First-principles data

crystal, symmetry, method, remark, result
SiSe (silicon monoselenide), Cmc21, DFT (r2SCAN), signs depend on the cell's orientation, second-order nonlinear coefficient d33 -1350 pm/V; second-order nonlinear coefficient d31 -41.8 pm/V; second-order nonlinear coefficient d32 -10.6 pm/V
As4Be2SiSn, I-4, DFT (r2SCAN), signs depend on the cell's orientation, second-order nonlinear coefficient d14 37.8 pm/V; second-order nonlinear coefficient d31 -7.99 pm/V
In2SeTe3Zn, P1, DFT (r2SCAN), signs depend on the cell's orientation, second-order nonlinear coefficient d14 -81.5 pm/V; second-order nonlinear coefficient d31 13.3 pm/V; second-order nonlinear coefficient d12 -10.7 pm/V; second-order nonlinear coefficient d32 9.10 pm/V; second-order nonlinear coefficient d11 7.19 pm/V; second-order nonlinear coefficient d23 -6.62 pm/V
Sr(BrO3)2, Cc, DFT (r2SCAN), signs depend on the cell's orientation, second-order nonlinear coefficient d11 -2.46 pm/V; second-order nonlinear coefficient d13 -1.10 pm/V; second-order nonlinear coefficient d31 0.50 pm/V; second-order nonlinear coefficient d12 -0.48 pm/V; second-order nonlinear coefficient d32 0.13 pm/V; second-order nonlinear coefficient d33 0.06 pm/V
MoSeTe, R3m, DFT (r2SCAN), signs depend on the cell's orientation, second-order nonlinear coefficient d33 31.2 pm/V; second-order nonlinear coefficient d22 12.6 pm/V; second-order nonlinear coefficient d31 -4.89 pm/V
Al17N3O21, P1, DFT (r2SCAN), signs depend on the cell's orientation, second-order nonlinear coefficient d22 0.13 pm/V; second-order nonlinear coefficient d13 0.10 pm/V; second-order nonlinear coefficient d12 -0.07 pm/V; second-order nonlinear coefficient d31 0.04 pm/V; second-order nonlinear coefficient d32 0.03 pm/V; second-order nonlinear coefficient d11 0.03 pm/V
Y2GeMoO8, I-4, DFT (r2SCAN), signs depend on the cell's orientation, second-order nonlinear coefficient d14 3.05 pm/V; second-order nonlinear coefficient d31 1.29 pm/V
Al2Se6Zn3, R3, DFT (r2SCAN), signs depend on the cell's orientation, second-order nonlinear coefficient d33 14.4 pm/V; second-order nonlinear coefficient d31 -7.07 pm/V; second-order nonlinear coefficient d11 -2.65 pm/V; second-order nonlinear coefficient d22 -0.11 pm/V
gamma-SeO2, Pmc21, DFT (r2SCAN), signs depend on the cell's orientation, second-order nonlinear coefficient d33 6.45 pm/V; second-order nonlinear coefficient d31 6.05 pm/V; second-order nonlinear coefficient d32 1.53 pm/V
Ag3PO4 (trisilver phosphate), R3c, DFT (r2SCAN), signs depend on the cell's orientation, second-order nonlinear coefficient d33 4.05 pm/V; second-order nonlinear coefficient d31 0.47 pm/V; second-order nonlinear coefficient d22 -0.23 pm/V
AlBaGeH, P3m1, DFT (r2SCAN), signs depend on the cell's orientation, second-order nonlinear coefficient d33 277 pm/V; second-order nonlinear coefficient d31 55.5 pm/V; second-order nonlinear coefficient d22 17.1 pm/V
Lu15O24Sc, C2, DFT (r2SCAN), signs depend on the cell's orientation, second-order nonlinear coefficient d22 -0.29 pm/V; second-order nonlinear coefficient d23 0.21 pm/V; second-order nonlinear coefficient d16 -0.09 pm/V; second-order nonlinear coefficient d14 0.05 pm/V
Ge2Se3S, Cm, DFT (r2SCAN), signs depend on the cell's orientation, second-order nonlinear coefficient d11 -4.62 pm/V; second-order nonlinear coefficient d33 3.41 pm/V; second-order nonlinear coefficient d32 -2.04 pm/V; second-order nonlinear coefficient d13 -0.93 pm/V; second-order nonlinear coefficient d12 0.47 pm/V; second-order nonlinear coefficient d31 -0.16 pm/V
AlPSe4, P-42c, DFT (r2SCAN), signs depend on the cell's orientation, second-order nonlinear coefficient d14 28.4 pm/V
O24P6Sn3W, R3, DFT (r2SCAN), signs depend on the cell's orientation, second-order nonlinear coefficient d33 -2.02 pm/V; second-order nonlinear coefficient d22 1.79 pm/V; second-order nonlinear coefficient d11 -1.43 pm/V; second-order nonlinear coefficient d31 1.03 pm/V
F3Ge3O4P, R3, DFT (r2SCAN), signs depend on the cell's orientation, second-order nonlinear coefficient d33 -0.72 pm/V; second-order nonlinear coefficient d11 -0.56 pm/V; second-order nonlinear coefficient d31 0.30 pm/V; second-order nonlinear coefficient d22 -0.01 pm/V